First-principles data

ordered Mg₀.₂₅Zn₀.₇₅S₀.₅Se₀.₅ (Fmm2)
functional: PBEsol0
remark: doubtful: it includes the strain energy of another functional's geometry
energy of mixing from Zn2SSe and Mg2SSe in the P-4m2 structure: 7.940 meV/atom